Computed values

formula; case; functional; ¹⁷O quadrupolar coupling constant C_Q [MHz]; net spin within the atom's Voronoi cell [electrons]
baddeleyite (zirconium(IV) oxide); technetium incorporated on the zirconium sublattice, charge +2, spin 1/2, about C1 symmetry, nucleus: O with 1 Tc at 2.15 Å, 3 Zr at 2.18 to 2.31 Å and 2 O at 2.38 to 2.44 Å, 2.15 Å from the atom with the most spin; r2SCAN on HSE06 geometries; -3.90; -0.003